Computed values

Task: estimate the DFT (PBEsol) result for Pt2Mo-type MoNi2.
Answer: average DOS within approximately ±0.2 eV of the Fermi level 0.706 states/eV per atom and average band velocity magnitude at EF 3.875 10⁵ m/s

Q: What does DFT (PBE) give for elemental selenium (C2/m) (P = 1 GPa) (remark: doubtful)?
A: The average DOS within approximately ±0.2 eV of the Fermi level is 0.184 states/eV per atom.